First-principles data

With PET-OMat-S (machine-learned potential), we obtain for strontium-site lanthanum (La(Sr)) (12-fold site) in monoclinic Sr3Pt4Ge2 (C2/m, #12) (on 1 of 9 sublattice sites) a substitution energy of -0.63 eV.